DFT results

rev-vdW-DF2 predicts that the reaction CCCHCC* → CHCC* + C2* on Al/Ni-terminated NiAl(110) has a stretched C–C distance of the dissociating bond in the transition state of 2.26 angstrom, a ν_imag of the transition state (magnitude, slab frozen) of 273 cm-1, a net QTAIM charge on the adsorbate in the transition state of -2.98 e and a zero-point energy contribution to the forward activation barrier of -0.07 eV.
rev-vdW-DF2 predicts that the dissociation step *CCCC → *CCC + *C on the (111) facet of Ir has a stretched C–C distance of the dissociating bond in the transition state of 2.05 angstrom, a ν_imag of the transition state (magnitude, slab frozen) of 394 cm-1, a net QTAIM charge on the adsorbate in the transition state of -1.04 e and a zero-point energy contribution to the forward activation barrier of -0.08 eV.
rev-vdW-DF2 predicts that CCHCHCC(CHC)CHO* dissociation into CCHCCHO* and CCHCHC* on Ru(10-15) has a stretched C–C distance of the dissociating bond in the transition state of 1.92 angstrom, a ν_imag of the transition state (magnitude, slab frozen) of 391 cm-1, a net QTAIM charge on the adsorbate in the transition state of -2.23 e and a zero-point energy contribution to the forward activation barrier of -0.05 eV.
rev-vdW-DF2 predicts that the reaction CH2CH* → CH2* + CH* on Co(0001) has a stretched C–C distance of the dissociating bond in the transition state of 1.92 angstrom, a ν_imag of the transition state (magnitude, slab frozen) of 505 cm-1, a net QTAIM charge on the adsorbate in the transition state of -0.78 e and a zero-point energy contribution to the forward activation barrier of -0.09 eV.
rev-vdW-DF2 predicts that CCCC* ⟶ 2 C2* on tetragonal MoSi2(112) with Si termination (remark: the saddle has no imaginary mode on a rigid slab; the surface itself rearranges; the barrier may be too low, as DFT didn't follow the whole path) has a stretched C–C distance of the dissociating bond in the transition state of 2.74 angstrom, a net QTAIM charge on the adsorbate in the transition state of -4.68 e and a zero-point energy contribution to the forward activation barrier of -0.12 eV.
rev-vdW-DF2 gives the reaction chain-C6* → CCCC* + C2* on Si-terminated tetragonal WSi2(112) (chain-C6: a chain of bare carbon atoms) a stretched C–C distance of the dissociating bond in the transition state of 2.41 angstrom, a ν_imag of the transition state (magnitude, slab frozen) of 364 cm-1, a net QTAIM charge on the adsorbate in the transition state of -5.61 e and a zero-point energy contribution to the forward activation barrier of -0.11 eV.
rev-vdW-DF2 predicts that the reaction cyclo[C(CH)CHCHCHCH]* → CHCHCHCHCCH* on Si-terminated PtSi(011) (axes b < a < c) has a stretched C–C distance of the dissociating bond in the transition state of 2.36 angstrom, a ν_imag of the transition state (magnitude, slab frozen) of 373 cm-1, a net QTAIM charge on the adsorbate in the transition state of -1.46 e and a zero-point energy contribution to the forward activation barrier of -0.13 eV.
rev-vdW-DF2 gives the reaction cyclo[C(CH)CCCHCH]* → CHC(C)CHCHC* on Si-terminated NiSi2(111) (remark: the saddle has no imaginary mode on a rigid slab) a stretched C–C distance of the dissociating bond in the transition state of 2.47 angstrom, a net QTAIM charge on the adsorbate in the transition state of -3.14 e and a zero-point energy contribution to the forward activation barrier of -0.06 eV.